Relaxed structures from a DFT study of Re on Ir's site at the 1/2⟨110⟩ edge dislocation in Ir (Fm-3m)

They can include metastable forms and reference structures, such as a clean host or a free molecule. Learned potentials proposed many of the starting structures, and made any amorphous part.

The defect in the dipole's cell (Ir743Re), relaxed in PBEsol with the first 506 atoms held:
744
Lattice="42.242 0 0 0.0701 26.5451 2.3458 0 0 9.383" pbc="T T T"
Ir 19.674 1.133 0.743
Ir 2.668 1.22 0.73
Ir 16.853 1.278 0.72
Ir 5.489 1.352 0.706
Ir 8.315 1.439 0.677
Ir 11.181 1.449 0.669
Ir 14.026 1.4 0.69
Ir 28.224 7.383 0.734
Ir 30.926 7.353 0.733
Ir 33.63 7.372 0.733
Ir 36.332 7.435 0.734
Ir 25.526 7.457 0.736
Ir 39.026 7.532 0.736
Ir 22.84 7.565 0.741
Ir 41.702 7.654 0.747
Ir 22.484 0.992 0.763
Ir 42.103 1.085 0.75
Ir 20.177 7.7 0.76
Ir 2.107 7.796 0.775
Ir 17.555 7.863 0.803
Ir 4.707 7.96 0.83
Ir 7.276 8.044 0.896
Ir 9.841 8.022 0.949
Ir 12.414 8.031 0.931
Ir 14.977 8.009 0.867
Ir 6.8 3.602 1.431
Ir 9.733 3.622 1.377
Ir 12.665 3.618 1.392
Ir 23.969 3.109 1.533
Ir 21.181 3.238 1.515
Ir 40.616 3.198 1.523
Ir 1.162 3.329 1.503
Ir 18.383 3.382 1.49
Ir 3.962 3.468 1.474
Ir 15.565 3.534 1.456
Ir 26.924 9.634 1.507
Ir 29.598 9.582 1.502
Ir 32.273 9.576 1.502
Ir 34.949 9.616 1.505
Ir 24.257 9.728 1.515
Ir 37.622 9.698 1.511
Ir 40.283 9.813 1.522
Ir 0.686 9.95 1.541
Ir 21.604 9.854 1.529
Ir 21.813 16.566 1.547
Ir 18.97 10.005 1.554
Ir 3.313 10.1 1.57
Ir 5.931 10.223 1.606
Ir 13.737 10.248 1.623
Ir 16.351 10.158 1.589
Ir 8.541 10.271 1.633
Ir 11.137 10.272 1.638
Ir 0.492 16.664 1.564
Ir 19.172 16.71 1.567
Ir 3.149 16.787 1.577
Ir 16.514 16.827 1.579
Ir 5.818 16.881 1.584
Ir 8.494 16.936 1.588
Ir 11.169 16.945 1.59
Ir 13.844 16.908 1.586
Ir 8.284 5.759 2.011
Ir 11.192 5.761 1.983
Ir 14.15 5.728 2.069
Ir 17.116 5.632 2.23
Ir 5.264 5.703 2.182
Ir 30.916 5.138 2.314
Ir 25.435 5.249 2.306
Ir 28.178 5.171 2.312
Ir 33.652 5.159 2.313
Ir 36.393 5.227 2.308
Ir 39.138 5.327 2.3
Ir 22.684 5.359 2.296
Ir 41.892 5.447 2.288
Ir 19.923 5.49 2.277
Ir 2.424 5.579 2.26
Ir 25.635 11.898 2.285
Ir 22.99 12.017 2.301
Ir 38.904 11.98 2.296
Ir 41.544 12.115 2.315
Ir 20.355 12.164 2.323
Ir 1.937 12.261 2.339
Ir 20.597 18.867 2.339
Ir 21.048 25.434 2.341
Ir 1.424 25.523 2.329
Ir 4.221 25.648 2.309
Ir 18.241 25.573 2.321
Ir 7.017 25.749 2.291
Ir 15.44 25.696 2.301
Ir 9.823 25.798 2.282
Ir 12.638 25.779 2.285
Ir 17.726 12.317 2.352
Ir 4.569 12.395 2.368
Ir 15.094 12.433 2.383
Ir 7.204 12.476 2.398
Ir 9.835 12.503 2.415
Ir 12.462 12.49 2.409
Ir 1.739 18.95 2.353
Ir 17.926 18.993 2.353
Ir 4.428 19.056 2.357
Ir 7.128 19.131 2.358
Ir 15.235 19.091 2.356
Ir 9.832 19.166 2.358
Ir 12.534 19.152 2.358
Ir 6.901 1.404 3.036
Ir 12.611 1.437 3.022
Ir 9.741 1.451 3.015
Ir 21.08 1.062 3.099
Ir 1.263 1.153 3.086
Ir 18.266 1.205 3.077
Ir 4.078 1.289 3.065
Ir 15.44 1.345 3.052
Ir 26.874 7.415 3.08
Ir 29.575 7.362 3.079
Ir 32.278 7.357 3.079
Ir 34.981 7.399 3.079
Ir 24.181 7.507 3.083
Ir 37.68 7.48 3.08
Ir 21.505 7.63 3.094
Ir 40.367 7.59 3.086
Ir 0.788 7.722 3.104
Ir 18.86 7.777 3.123
Ir 3.413 7.877 3.145
Ir 21.742 14.33 3.109
Ir 0.554 14.429 3.126
Ir 19.109 14.479 3.132
Ir 3.196 14.561 3.144
Ir 16.465 14.604 3.149
Ir 19.435 21.139 3.143
Ir 2.979 21.211 3.135
Ir 5.723 21.307 3.128
Ir 13.938 21.339 3.125
Ir 16.682 21.254 3.132
Ir 8.463 21.368 3.123
Ir 11.2 21.38 3.123
Ir 16.264 7.949 3.179
Ir 5.994 8.019 3.209
Ir 13.695 8.034 3.247
Ir 5.849 14.661 3.157
Ir 8.505 14.715 3.168
Ir 11.159 14.723 3.171
Ir 13.813 14.687 3.163
Ir 8.557 8.041 3.273
Ir 11.129 8.018 3.297
Ir 8.262 3.624 3.741
Ir 11.193 3.619 3.722
Ir 19.783 3.308 3.849
Ir 2.56 3.398 3.836
Ir 5.374 3.54 3.803
Ir 16.979 3.456 3.82
Ir 14.134 3.597 3.773
Ir 28.261 9.602 3.85
Ir 30.936 9.573 3.847
Ir 33.611 9.59 3.849
Ir 25.36 3.052 3.886
Ir 39.225 3.137 3.877
Ir 22.576 3.172 3.871
Ir 42.009 3.262 3.859
Ir 25.59 9.676 3.856
Ir 36.286 9.652 3.853
Ir 22.928 9.787 3.867
Ir 38.954 9.752 3.861
Ir 20.285 9.927 3.886
Ir 41.608 9.879 3.876
Ir 2.001 10.024 3.9
Ir 17.659 10.085 3.916
Ir 4.623 10.17 3.934
Ir 20.495 16.641 3.904
Ir 1.818 16.728 3.917
Ir 4.482 16.838 3.927
Ir 17.845 16.773 3.92
Ir 7.156 16.914 3.933
Ir 9.832 16.946 3.935
Ir 12.507 16.933 3.934
Ir 15.18 16.873 3.929
Ir 1.507 23.342 3.911
Ir 20.944 23.258 3.926
Ir 18.154 23.39 3.906
Ir 4.286 23.459 3.897
Ir 7.058 23.548 3.886
Ir 15.374 23.501 3.892
Ir 9.83 23.593 3.882
Ir 12.601 23.575 3.884
Ir 15.043 10.213 3.953
Ir 7.238 10.257 3.968
Ir 9.84 10.274 3.984
Ir 12.435 10.265 3.979
Ir 9.744 5.763 4.33
Ir 6.777 5.737 4.43
Ir 12.648 5.752 4.35
Ir 15.676 5.691 4.517
Ir 24.061 5.301 4.647
Ir 37.765 5.274 4.65
Ir 21.305 5.423 4.634
Ir 40.514 5.385 4.641
Ir 1.031 5.513 4.623
Ir 3.833 5.646 4.58
Ir 18.526 5.561 4.604
Ir 24.311 11.953 4.638
Ir 5.619 25.703 4.646
Ir 14.04 25.745 4.637
Ir 8.418 25.781 4.63
Ir 11.232 25.798 4.628
Ir 29.547 5.148 4.66
Ir 32.284 5.142 4.66
Ir 26.807 5.205 4.655
Ir 35.022 5.188 4.657
Ir 40.225 12.045 4.651
Ir 21.671 12.089 4.657
Ir 0.62 12.187 4.672
Ir 19.04 12.241 4.683
Ir 3.253 12.332 4.699
Ir 5.886 12.443 4.729
Ir 16.41 12.382 4.713
Ir 13.778 12.468 4.744
Ir 19.265 18.933 4.693
Ir 3.081 19.006 4.701
Ir 16.582 19.046 4.701
Ir 5.777 19.098 4.703
Ir 13.885 19.127 4.703
Ir 8.48 19.154 4.704
Ir 11.183 19.165 4.704
Ir 22.454 25.363 4.698
Ir 19.644 25.504 4.677
Ir 42.266 25.457 4.684
Ir 2.823 25.587 4.665
Ir 16.84 25.638 4.656
Ir 8.52 12.495 4.755
Ir 11.148 12.501 4.761
Ir 19.675 1.132 5.434
Ir 42.103 1.085 5.442
Ir 2.668 1.22 5.422
Ir 16.853 1.279 5.411
Ir 5.489 1.353 5.398
Ir 8.315 1.439 5.369
Ir 11.181 1.449 5.36
Ir 14.027 1.4 5.381
Ir 28.224 7.383 5.425
Ir 30.926 7.353 5.424
Ir 33.63 7.372 5.425
Ir 36.332 7.435 5.425
Ir 25.526 7.457 5.427
Ir 39.026 7.532 5.428
Ir 22.84 7.565 5.433
Ir 41.702 7.653 5.439
Ir 23.057 14.252 5.441
Ir 22.484 0.992 5.455
Ir 20.177 7.7 5.451
Ir 2.107 7.796 5.467
Ir 17.555 7.863 5.494
Ir 4.706 7.96 5.521
Ir 20.427 14.406 5.467
Ir 41.478 14.357 5.46
Ir 1.874 14.498 5.481
Ir 17.789 14.546 5.487
Ir 4.521 14.617 5.497
Ir 7.177 14.694 5.509
Ir 9.832 14.725 5.517
Ir 12.485 14.711 5.514
Ir 15.139 14.652 5.502
Ir 20.814 21.075 5.497
Ir 1.604 21.155 5.486
Ir 18.057 21.2 5.483
Ir 4.352 21.263 5.477
Ir 7.094 21.343 5.471
Ir 15.309 21.3 5.474
Ir 9.832 21.38 5.468
Ir 12.568 21.366 5.469
Ir 7.276 8.044 5.588
Ir 9.841 8.022 5.641
Ir 12.414 8.031 5.622
Ir 14.977 8.009 5.559
Ir 15.564 3.534 6.148
Ir 6.8 3.602 6.122
Ir 9.733 3.622 6.068
Ir 12.665 3.618 6.084
Ir 23.969 3.109 6.225
Ir 21.181 3.238 6.207
Ir 40.616 3.198 6.214
Ir 1.162 3.329 6.194
Ir 18.384 3.381 6.181
Ir 3.962 3.468 6.166
Ir 26.924 9.634 6.198
Ir 29.598 9.582 6.194
Ir 32.273 9.576 6.193
Ir 34.949 9.616 6.197
Ir 24.257 9.728 6.206
Ir 37.622 9.698 6.203
Ir 40.283 9.813 6.213
Ir 0.686 9.95 6.232
Ir 21.604 9.854 6.221
Ir 18.97 10.005 6.245
Ir 21.813 16.566 6.238
Ir 2.897 23.403 6.249
Ir 16.763 23.449 6.244
Ir 5.673 23.508 6.236
Ir 13.988 23.544 6.232
Ir 8.444 23.577 6.229
Ir 11.215 23.592 6.228
Ir 3.313 10.1 6.262
Ir 5.931 10.223 6.298
Ir 13.737 10.248 6.314
Ir 16.351 10.158 6.28
Ir 8.541 10.271 6.324
Ir 11.137 10.272 6.33
Ir 0.492 16.664 6.256
Ir 19.172 16.71 6.259
Ir 3.149 16.787 6.269
Ir 16.514 16.827 6.271
Ir 5.818 16.881 6.276
Ir 8.494 16.936 6.28
Ir 11.169 16.945 6.281
Ir 13.844 16.908 6.277
Ir 19.548 23.326 6.261
Ir 8.284 5.759 6.702
Ir 11.192 5.761 6.675
Ir 14.15 5.728 6.76
Ir 17.116 5.632 6.922
Ir 5.264 5.703 6.873
Ir 30.916 5.138 7.006
Ir 25.435 5.249 6.998
Ir 28.178 5.17 7.004
Ir 33.652 5.159 7.005
Ir 36.393 5.227 7
Ir 39.138 5.327 6.992
Ir 22.684 5.359 6.987
Ir 41.892 5.447 6.98
Ir 19.923 5.49 6.968
Ir 2.424 5.579 6.952
Ir 25.635 11.898 6.976
Ir 22.99 12.017 6.993
Ir 38.904 11.98 6.988
Ir 41.544 12.115 7.006
Ir 20.355 12.164 7.015
Ir 1.936 12.261 7.031
Ir 17.726 12.317 7.043
Ir 20.597 18.867 7.031
Ir 1.739 18.95 7.044
Ir 17.926 18.993 7.044
Ir 4.428 19.056 7.048
Ir 7.128 19.131 7.049
Ir 15.235 19.091 7.048
Ir 9.832 19.166 7.05
Ir 12.534 19.152 7.049
Ir 21.048 25.434 7.033
Ir 1.424 25.523 7.02
Ir 4.221 25.648 7.001
Ir 18.241 25.573 7.013
Ir 7.017 25.749 6.983
Ir 15.441 25.696 6.992
Ir 9.823 25.798 6.973
Ir 12.638 25.779 6.977
Ir 4.569 12.395 7.059
Ir 15.094 12.433 7.075
Ir 7.204 12.476 7.089
Ir 9.835 12.503 7.106
Ir 12.462 12.49 7.101
Ir 15.44 1.345 7.743
Ir 6.901 1.405 7.728
Ir 12.611 1.437 7.714
Ir 9.741 1.451 7.706
Ir 21.08 1.062 7.791
Ir 1.264 1.153 7.778
Ir 18.266 1.205 7.769
Ir 4.078 1.289 7.756
Ir 26.874 7.415 7.772
Ir 29.575 7.362 7.77
Ir 32.278 7.357 7.77
Ir 34.981 7.399 7.771
Ir 24.181 7.507 7.775
Ir 37.68 7.48 7.772
Ir 21.505 7.63 7.786
Ir 40.367 7.59 7.777
Ir 0.788 7.722 7.796
Ir 18.86 7.777 7.815
Ir 3.413 7.877 7.837
Ir 21.742 14.33 7.801
Ir 0.554 14.429 7.817
Ir 19.109 14.479 7.824
Ir 3.196 14.561 7.835
Ir 16.465 14.604 7.841
Ir 5.849 14.661 7.849
Ir 19.435 21.139 7.835
Ir 2.979 21.211 7.827
Ir 5.723 21.307 7.819
Ir 13.938 21.339 7.817
Ir 16.682 21.254 7.824
Ir 8.463 21.368 7.815
Ir 11.2 21.38 7.814
Ir 16.264 7.949 7.87
Ir 5.994 8.019 7.9
Ir 13.695 8.034 7.938
Ir 8.505 14.715 7.86
Ir 11.159 14.723 7.863
Ir 13.813 14.687 7.855
Ir 8.558 8.041 7.964
Ir 11.129 8.018 7.988
Ir 8.262 3.625 8.433
Ir 11.194 3.619 8.413
Ir 19.783 3.308 8.541
Ir 2.56 3.398 8.527
Ir 5.374 3.54 8.494
Ir 16.979 3.456 8.511
Ir 14.134 3.597 8.465
Ir 28.261 9.602 8.542
Ir 30.935 9.573 8.539
Ir 33.611 9.59 8.54
Ir 25.59 9.676 8.547
Ir 36.286 9.652 8.545
Ir 25.359 3.052 8.578
Ir 39.225 3.137 8.568
Ir 22.576 3.172 8.562
Ir 42.009 3.262 8.551
Ir 22.928 9.787 8.558
Ir 38.954 9.752 8.553
Ir 20.285 9.927 8.577
Ir 41.608 9.879 8.567
Ir 2.001 10.024 8.591
Ir 17.659 10.085 8.608
Ir 4.623 10.17 8.625
Ir 15.043 10.213 8.644
Ir 20.495 16.641 8.596
Ir 1.818 16.728 8.609
Ir 4.482 16.838 8.619
Ir 17.845 16.773 8.612
Ir 7.156 16.914 8.624
Ir 9.832 16.946 8.627
Ir 12.507 16.933 8.625
Ir 15.18 16.873 8.62
Ir 1.507 23.342 8.603
Ir 20.944 23.258 8.617
Ir 18.154 23.39 8.598
Ir 4.286 23.459 8.588
Ir 7.058 23.548 8.577
Ir 15.374 23.501 8.583
Ir 9.83 23.593 8.574
Ir 12.601 23.575 8.575
Ir 7.238 10.257 8.659
Ir 9.84 10.274 8.675
Ir 12.435 10.265 8.671
Ir 9.744 5.764 9.022
Ir 12.648 5.752 9.041
Ir 6.776 5.737 9.122
Ir 15.676 5.691 9.209
Ir 26.807 5.205 9.347
Ir 35.022 5.188 9.348
Ir 24.061 5.301 9.339
Ir 37.765 5.274 9.342
Ir 21.305 5.423 9.326
Ir 40.515 5.385 9.332
Ir 1.031 5.513 9.315
Ir 3.833 5.646 9.271
Ir 18.526 5.561 9.295
Ir 24.311 11.953 9.33
Ir 40.225 12.045 9.342
Ir 21.671 12.089 9.349
Ir 16.84 25.638 9.348
Ir 5.619 25.703 9.337
Ir 14.04 25.745 9.329
Ir 8.418 25.781 9.322
Ir 11.232 25.798 9.319
Ir 29.547 5.148 9.351
Ir 32.284 5.142 9.352
Ir 0.62 12.187 9.363
Ir 19.04 12.241 9.374
Ir 3.253 12.332 9.39
Ir 5.886 12.443 9.421
Ir 16.41 12.382 9.404
Ir 8.52 12.495 9.446
Ir 13.777 12.468 9.436
Ir 19.265 18.933 9.385
Ir 3.081 19.006 9.393
Ir 16.582 19.046 9.392
Ir 5.777 19.098 9.395
Ir 13.885 19.127 9.395
Ir 8.48 19.154 9.395
Ir 11.183 19.165 9.395
Ir 22.454 25.363 9.389
Ir 19.644 25.504 9.369
Ir 42.266 25.457 9.375
Ir 2.823 25.587 9.356
Ir 11.148 12.501 9.452
Ir 23.057 14.252 10.132
Ir 20.427 14.406 10.159
Ir 41.478 14.357 10.152
Ir 1.874 14.498 10.172
Ir 17.789 14.546 10.179
Ir 4.521 14.617 10.188
Ir 7.177 14.694 10.201
Ir 9.832 14.725 10.209
Ir 12.485 14.711 10.206
Ir 15.139 14.652 10.194
Ir 20.814 21.075 10.189
Ir 1.604 21.155 10.178
Ir 18.057 21.2 10.175
Ir 4.352 21.263 10.168
Ir 7.094 21.343 10.162
Ir 15.309 21.3 10.166
Ir 9.832 21.38 10.16
Ir 12.568 21.366 10.161
Ir 2.897 23.403 10.941
Ir 16.763 23.449 10.936
Ir 5.673 23.508 10.928
Ir 13.988 23.544 10.924
Ir 8.444 23.577 10.92
Ir 11.215 23.592 10.92
Ir 19.548 23.326 10.952
Ir 30.889 0.723 0.812
Ir 33.708 0.747 0.808
Ir 28.081 0.764 0.805
Ir 36.504 0.83 0.79
Ir 25.282 0.861 0.784
Ir 39.301 0.951 0.769
Ir 26.748 3 1.546
Ir 37.832 3.074 1.538
Ir 27.054 16.294 1.477
Ir 29.665 16.259 1.452
Ir 32.257 16.26 1.457
Ir 34.857 16.275 1.469
Ir 24.437 16.409 1.514
Ir 37.476 16.368 1.505
Ir 40.098 16.52 1.54
Ir 29.517 2.941 1.556
Ir 32.291 2.928 1.558
Ir 35.064 2.984 1.552
Ir 33.545 18.522 2.149
Ir 30.968 18.552 2.113
Ir 25.827 18.548 2.247
Ir 28.395 18.483 2.17
Ir 36.107 18.51 2.23
Ir 28.289 11.824 2.271
Ir 30.943 11.796 2.264
Ir 33.597 11.812 2.269
Ir 36.253 11.872 2.281
Ir 23.236 18.714 2.306
Ir 38.685 18.671 2.296
Ir 41.316 18.821 2.336
Ir 40.863 25.39 2.348
Ir 29.494 25.09 2.419
Ir 32.385 25.089 2.438
Ir 35.241 25.137 2.397
Ir 26.687 25.152 2.392
Ir 38.042 25.243 2.368
Ir 23.859 25.292 2.365
Ir 29.637 14.027 3.024
Ir 32.263 14.024 3.021
Ir 27.005 14.074 3.047
Ir 34.895 14.054 3.04
Ir 26.681 0.807 3.142
Ir 35.108 0.783 3.147
Ir 23.884 0.925 3.12
Ir 37.902 0.888 3.127
Ir 40.701 1.018 3.106
Ir 37.53 14.143 3.072
Ir 24.372 14.18 3.079
Ir 40.162 14.283 3.101
Ir 0.227 21.094 3.146
Ir 29.484 0.74 3.159
Ir 32.303 0.725 3.156
Ir 36.904 20.824 3.216
Ir 25.016 20.866 3.226
Ir 22.198 21.005 3.164
Ir 39.703 20.964 3.175
Ir 28.003 20.779 3.38
Ir 33.779 20.78 3.438
Ir 30.97 20.774 3.456
Ir 25.746 16.341 3.841
Ir 28.36 16.267 3.807
Ir 30.959 16.253 3.797
Ir 33.554 16.251 3.807
Ir 36.166 16.312 3.831
Ir 30.906 2.927 3.902
Ir 28.131 2.966 3.9
Ir 33.677 2.951 3.901
Ir 36.448 3.026 3.893
Ir 38.785 16.444 3.87
Ir 23.127 16.487 3.877
Ir 41.414 16.594 3.899
Ir 40.962 23.214 3.931
Ir 29.475 22.9 4.044
Ir 35.33 22.919 3.989
Ir 26.572 22.961 3.989
Ir 23.741 23.113 3.953
Ir 38.158 23.072 3.96
Ir 32.385 22.925 4.095
Ir 29.676 18.508 4.479
Ir 32.252 18.491 4.481
Ir 34.815 18.49 4.528
Ir 29.616 11.804 4.612
Ir 32.269 11.798 4.61
Ir 34.925 11.835 4.62
Ir 26.962 11.855 4.623
Ir 37.58 11.919 4.634
Ir 27.111 18.498 4.555
Ir 24.536 18.625 4.623
Ir 37.387 18.584 4.613
Ir 39.994 18.749 4.666
Ir 21.923 18.795 4.672
Ir 0.402 18.889 4.692
Ir 25.275 25.217 4.721
Ir 36.632 25.178 4.73
Ir 39.457 25.32 4.703
Ir 28.103 25.106 4.757
Ir 30.932 25.079 4.774
Ir 33.826 25.087 4.759
Ir 28.322 14.045 5.378
Ir 30.95 14.02 5.367
Ir 33.578 14.03 5.375
Ir 25.688 14.118 5.41
Ir 36.212 14.091 5.401
Ir 38.846 14.209 5.432
Ir 30.896 0.722 5.505
Ir 33.706 0.746 5.5
Ir 28.082 0.765 5.497
Ir 36.503 0.829 5.482
Ir 25.283 0.863 5.477
Ir 39.301 0.953 5.462
Ir 23.599 20.934 5.529
Ir 38.29 20.896 5.543
Ir 41.092 21.029 5.5
Ir 26.508 20.818 5.653
Ir 35.426 20.782 5.66
Ir 29.453 20.764 5.79
Ir 32.364 20.759 5.801
Ir 32.255 16.248 6.146
Ir 29.66 16.257 6.145
Ir 29.519 2.939 6.247
Ir 32.291 2.932 6.248
Ir 26.745 3.005 6.24
Ir 35.063 2.983 6.243
Ir 37.835 3.077 6.23
Ir 27.054 16.293 6.167
Ir 34.86 16.274 6.16
Ir 24.437 16.409 6.205
Ir 37.475 16.368 6.197
Ir 40.098 16.52 6.232
Ir 25.15 23.035 6.313
Ir 36.746 22.999 6.328
Ir 39.562 23.142 6.289
Ir 22.342 23.187 6.283
Ir 0.115 23.28 6.266
Ir 28.015 22.921 6.377
Ir 30.926 22.902 6.418
Ir 33.886 22.881 6.385
Ir 30.961 18.51 6.81
Ir 33.539 18.481 6.839
Ir 25.826 18.547 6.935
Ir 28.392 18.484 6.868
Ir 36.102 18.512 6.924
Ir 28.29 11.826 6.963
Ir 30.943 11.797 6.955
Ir 33.597 11.812 6.959
Ir 36.253 11.873 6.973
Ir 23.236 18.715 6.997
Ir 38.685 18.667 6.987
Ir 41.314 18.822 7.028
Ir 40.86 25.388 7.039
Ir 29.519 25.083 7.12
Ir 32.391 25.08 7.099
Ir 35.218 25.119 7.098
Ir 26.684 25.158 7.084
Ir 23.866 25.289 7.055
Ir 38.05 25.25 7.063
Ir 29.637 14.028 7.716
Ir 32.264 14.022 7.714
Ir 27.005 14.074 7.739
Ir 34.896 14.054 7.732
Ir 29.486 0.735 7.845
Ir 26.682 0.807 7.833
Ir 35.105 0.781 7.835
Ir 23.884 0.925 7.811
Ir 37.901 0.887 7.817
Ir 40.7 1.018 7.797
Ir 37.531 14.142 7.763
Ir 24.372 14.18 7.771
Ir 40.162 14.283 7.793
Ir 0.227 21.094 7.837
Ir 32.302 0.727 7.85
Ir 36.857 20.826 7.947
Ir 25.005 20.865 7.904
Ir 22.198 21.006 7.856
Ir 39.701 20.961 7.859
Ir 28.025 20.779 8.111
Ir 33.816 20.75 8.127
Ir 30.943 20.755 8.153
Ir 30.96 16.247 8.491
Ir 25.746 16.343 8.532
Ir 28.359 16.264 8.501
Ir 33.555 16.255 8.498
Ir 36.168 16.309 8.525
Ir 30.905 2.927 8.594
Ir 28.132 2.966 8.589
Ir 33.678 2.951 8.593
Ir 36.448 3.027 8.582
Ir 38.787 16.442 8.561
Ir 23.127 16.489 8.569
Ir 41.415 16.593 8.59
Ir 23.741 23.114 8.643
Ir 40.96 23.213 8.622
Ir 35.316 22.916 8.703
Ir 26.567 22.96 8.681
Ir 38.158 23.067 8.652
Ir 29.484 22.905 8.76
Ir 32.395 22.884 8.768
Ir 32.259 18.55 9.142
Ir 27.113 18.498 9.247
Ir 29.676 18.487 9.179
Ir 34.826 18.474 9.228
Ir 29.617 11.805 9.304
Ir 32.27 11.798 9.302
Ir 34.924 11.838 9.312
Ir 26.962 11.857 9.315
Ir 37.579 11.921 9.326
Ir 24.539 18.63 9.316
Ir 37.393 18.581 9.304
Ir 39.995 18.749 9.358
Ir 21.922 18.794 9.363
Ir 0.405 18.888 9.383
Ir 28.097 25.105 9.446
Ir 25.274 25.218 9.415
Ir 36.632 25.176 9.42
Ir 39.456 25.318 9.398
Ir 30.954 25.075 9.467
Ir 33.806 25.084 9.455
Ir 28.322 14.044 10.071
Ir 30.952 14.025 10.059
Ir 33.578 14.035 10.066
Ir 25.688 14.12 10.101
Ir 36.213 14.09 10.093
Ir 38.847 14.209 10.124
Ir 23.593 20.936 10.223
Ir 38.322 20.888 10.222
Ir 41.094 21.029 10.193
Ir 26.429 20.807 10.314
Ir 35.276 20.786 10.418
Re 32.369 20.746 10.495
Ir 29.546 20.76 10.491
Ir 25.143 23.04 11.008
Ir 36.743 22.98 11.009
Ir 39.564 23.143 10.981
Ir 22.341 23.188 10.975
Ir 0.114 23.28 10.958
Ir 27.998 22.895 11.055
Ir 31.001 22.899 11.103
Ir 33.801 22.89 11.088
